When the ligand transfer O* + GeF4 → O-GeF3* + F*, which hands F to a top Si atom (originally bonded to 4 O) on amorphous SiO2 with 1.4 free OH groups per square nanometre (1.45 nm² surface cell) is calculated with transition-state theory on ωB97M-V//r²SCAN+rVV10 with a CCSD(T) cluster correction (remark: not checked against measurements; a higher saddle may lie on the way; one patch of a glass that a learned potential made; the saddle covers only a later part of the step; the site is in a strained three-membered ring; the surface is metastable, as it has a lower form), the log10 of the rate of crossing the barrier in s⁻¹ (from the gas at 1 Torr, per free site, 150 °C) is -1.7, the log10 of the rate of crossing the barrier in s⁻¹ (from the gas at 1 Torr, per free site, 250 °C) is -1.3, the log10 of the rate of crossing the barrier in s⁻¹ (from the gas at 1 Torr, per free site, 350 °C) is -0.9, the log10 of the rate constant of crossing the barrier in s⁻¹ (from the adsorbed state, 150 °C) is 4.5, the log10 of the rate constant of crossing the barrier in s⁻¹ (from the adsorbed state, 250 °C) is 6.0 and the log10 of the rate constant of crossing the barrier in s⁻¹ (from the adsorbed state, 350 °C) is 7.0.